First-principles data

- WC-type tantalum nitride, (112̄0) surface plane, 5.9 Å thick: r²SCAN mean density of states in a window of roughly ±0.2 eV centred on EF 0.543 states/eV per atom
- molybdomenite (lead selenite): LDA theoretical E_gap 2.73 eV; vs measured: band gap 3.17 eV
- Ba2LaTaO6 (space group C2/m), (010) surface, 9.1 Å film: HSE06@PBE theoretical direct band gap 3.593 eV
- In₃Ga₂AlSb₆ (space group Pm): PBE0 (remark: doubtful: it includes the strain energy of another functional's geometry) energy relative to the composition-weighted average of In₅AlSb₆ and Ga₅AlSb₆ in their Pm forms 7.949 meV atom⁻¹
- Nb (niobium), film, in (110) orientation,, thickness ≈ 9 Å: GGA-PBE unit-cell parameter a 3.307 angstrom, b lattice parameter 4.676 angstrom, mean NN distance 2.766 angstrom, vertical distance between the top and bottom atoms 6.811 angstrom
- A15 niobium-germanium, point defect As_Ge, substituted fraction x = 1/8: GGA-PBEsol (remark: doubtful: the average over energy may be far from the value at the Fermi level itself, and can even change the other way) mean density of states in a window of roughly ±0.4 eV centred on EF 1.056 states/eV per atom
- Ni₂GeSi (space group P2₁), (100) surface plane, 4.6 Å thick: GGA-PBEsol mean NN distance 2.329 angstrom, slab thickness between the outermost nuclei 3.196 angstrom, minimum nearest-neighbour distance 2.271 angstrom
- HfMoO₅ (space group Cm), (010) surface plane, 7.7 Å thick: r²SCAN EA 4.91 eV
- Hf₂Ti₂CN (space group Cmmm), (010) surface plane, 11.4 Å thick: rev-vdW-DF2 workfunction 3.55 eV
- TiSi, (010) film, about 13 Å thick: optB88-vdW workfunction 3.84 eV
- InGa3Te2Se2 (space group P3m1): r²SCAN+D3(BJ) theoretical largest energy gap near the Fermi level 0.583 eV, theoretical E_gap (HOMO-LUMO) 0.583 eV
- SbBr₃ (antimony tribromide) (space group C2/m): PBE+D3(BJ) mass per unit volume 4.426 g cm⁻³, mean NN distance 2.824 angstrom, unit-cell parameter a 6.983 angstrom, b lattice parameter 12.10 angstrom, cell length c 6.816 angstrom, β (conventional cell) 109.7 °; vs measured: SbBr3 (phase not stated): density 4.35 g/cm³ (298 K)
- Ni₂Pt₄Si₃ (space group Amm2): AM05 mean atomic volume 13.4 Å^3/atom
- Pt2GeSi (space group Pmn21): GGA-PBEsol mean atomic volume 15.6 Å^3/atom
- Ge2SiN4 (space group Cc), neutral Si-on-Ge antisite (site 2 of 2), 28-atom cell, from the pure elements: optB88-vdW (remark: doubtful: it includes the strain energy of another functional's geometry) energy of formation -2.64 eV
- MgAs₂O₆ (space group P4₂/mnm), (100) surface plane, 8.9 Å thick: GGA-PBEsol EA 6.47 eV
- Fe₉In₂GeC₃ (space group P3̄m1): GGA-PBEsol mean density of states in a window of roughly ±0.4 eV centred on EF 1.044 states/eV per atom, spin polarization near the Fermi level -34.11 %, maximum local spin moment 1.173 Bohr magnetons, energy relative to the composition-weighted average of Fe₃InC and Fe₃GeC in their Pm3̄m forms 3.893 meV atom⁻¹
- rock-salt aluminum nitride, (110) surface plane, 7.2 Å thick: PBE+D4 (remark: doubtful: it includes the strain energy of another functional's geometry) surface energy σ 3.85 J m-2
- pyrite-type osmium diselenide, (001) surface plane, 5.9 Å thick: GGA-PBEsol surface energy σ 1.31 J m-2
- rock-salt yttrium nitride, (001) surface plane, 7.3 Å thick: GGA-PBEsol mean NN distance 2.350 angstrom, slab thickness between the outermost nuclei 4.731 angstrom, minimum nearest-neighbour distance 2.335 angstrom
- MoSSe (space group P-3m1), sheet, 1 layer: PBE+D3(BJ) (remark: doubtful) IP 6.01 eV
- Cu2InAlO4 (space group C2/m), (010) surface, 6.2 Å film: SevenNet-l3i5 (machine-learned potential) surface energy σ 0.69 J m-2
- Sr₂HfTiO₆ (space group I4/m), point defect N_O (4-fold site), substituted fraction x = 1/24: GGA-PBE substitution energy 5.28 eV
- LaAl₂Ge₂ (space group P3̄m1), point defect Ba_La, substituted fraction x = 1/6: GGA-PBE mean density of states in a window of roughly ±0.4 eV centred on EF 0.342 states/eV per atom
- Sr2ZrTiO6 (space group I4/m), (100) surface, 8.4 Å film: GGA-PBE theoretical E_gap 2.96 eV
- WC-type NbN (space group P-6m2), (11-20) surface, 7.3 Å film: GGA-PBEsol surface energy σ 3.21 J m-2
- half-Heusler MnCoSb, (110) surface plane, 8.2 Å thick: GGA-PBE surface energy σ 1.39 J m-2
- As₂Se₃ (arsenic triselenide), atomically thin sheet: PBE+D3(BJ) IP 5.17 eV
- CoAu₃Cu₂Sn₆ (space group P3̄m1), (101̄0) surface plane, 10.8 Å thick: vdW-DF-cx workfunction 4.24 eV
- Sn2GeW3O15 (space group Cm): r²SCAN (remark: doubtful) hole effective mass (harmonic mean over directions) 3.817 m₀
- alpha-lithium gallate, (112̄0) surface plane, 5.8 Å thick: GGA-PBE EA 3.45 eV
- BaLiAgGeSe4 (space group I-4), neutral Li vacancy, 32-atom cell: r²SCAN average outward breathing displacement of the defect's nearest neighbours 0.033 angstrom, maximum host-atom displacement 0.286 angstrom